| formula | case | method | remark | result |
|---|---|---|---|---|
| amorphous SiO2 with 4.1 Si-CH3 per nm² | reaction MoCl5 → MoCl4(CH3)* + Cl* (in which the surface's Si-C bond parts, with what it took from the surface in brackets), 1.45 nm² cell | r²SCAN+rVV10 | one patch of a glass that a learned potential made; the slab may have a lower form | d_TS(Cl–Si) of the bond formed in the reaction 2.63 Å; Si–C separation at the saddle point for the bond that breaks 2.36 Å; lower bound on the imaginary frequency of the transition state 125 cm-1; ΔZPE‡ relative to the separated reactants 0.00 eV |
| otherwise clean Si(001)-2×1 with its in-plane lattice constant strained by −3.0% | reaction SiH2Cl* → SiH2* + Cl* (decomposition of an adsorbed fragment; the group's Cl moves to a surface Si atom that is three or more bonds from its site, and its Si atom bonds to a surface Si atom that is two bonds from its site) at the two atoms of one dimer (Si-SiH2Cl and Si-Cl), in-plane supercell area 2.22 nm² | r²SCAN+rVV10 | - | transition-state interatomic distance of the Cl–Si bond made in the reaction 2.32 Å; d(Si–Si) at the TS (bond formed) 3.03 Å; transition-state interatomic distance of the Si–Cl bond broken in the reaction 2.40 Å; lower bound on the imaginary frequency of the transition state 139 cm-1 |